Formula	Space group	System	Theory	Remark	Result	measured
BiNaF₂Br₂	P4mm	+1% biaxial strain in the (001) plane	GGA-PBEsol	-	volume per atom 19.5 A^3/atom	-
PbCa₂BaS	P4/mmm	-	MACE-MPA-0 (machine-learned potential)	without LO-TO splitting	highest-frequency Γ mode without LO–TO splitting 235 1/cm	-
Sn₃ZnO₄	I4mm	+1% uniaxial strain along [001]	PBE+D3(BJ)	-	electron band mass 0.35 m_0	-
GeZrN₂	R3̄m	-	GGA-PBE	without LO-TO splitting	highest-frequency Γ mode without LO–TO splitting 525 1/cm	-
WS₂	-	two-dimensional structure, +2% uniaxial strain in its plane, at right angles to a shortest lattice vector	GFN1-xTB (tight binding)	-	frequency of the lowest Γ-point optical mode (negative values denote imaginary frequencies) 302.0 1/cm	-
ordered Sc₀.₅Ga₀.₅N	P4/mmm	at 12 GPa	r2SCAN meta-GGA	-	volume per atom 10.0 A^3/atom	-
Na2Li3F5	I4/mmm	+3% biaxial strain in the (001) plane	GGA-PBE	-	calculated direct band gap 6.393 eV	-
Lu₂MgS₄	Fd3̄m	-	GGA-PBEsol	-	calculated direct band gap 1.838 eV	-
GaAl4P5	Cm	-2% biaxial strain in the (001) plane	PBE+D3(BJ)	-	calculated band-gap energy 1.41 eV	-
Al4SbP3	P-43m	+1% uniaxial strain along [001]	GGA-PBEsol	-	E_strain 0.523 meV/atom; uniaxial tensile stress (negative in compression) 0.754 GPa	-
AlYN₂	R3m	-	HSE06@PBE	-	calculated direct band gap 3.623 eV	-
W₃S₅Se	-	two-dimensional structure, +2.25% uniaxial strain along a shortest lattice vector, other dimensions held	HSE06@PBE	-	calculated direct band gap 2.175 eV	-
ZrLaBr₂	R3m	+1% biaxial strain in the (0001) plane, other dimensions held	PBE+D3(BJ)	-	mean Fermi speed 0.970 10⁵ m/s; E_strain 1.437 meV/atom; mean in-plane stress σ_∥ (positive = tensile) 0.774 GPa	-
AlGaIn₂O₆	R3	-	GGA-PBE	doubtful: it includes the strain energy of another functional's geometry	E_f -1.85 eV/atom	-
zinc-blende CdTe	F4̄3m	-	GGA-PBE	-	electron band mass 0.05 m_0	electron mass 0.1 m_e (zincblende)
Cu3PSe4	Pmn21	-0.5% biaxial strain in the (100) plane	r2SCAN meta-GGA	-	maximum distance from Se to its first-shell neighbors 2.437 Å; out-of-plane strain ε_⊥ for the (100) orientation 0.430 %	-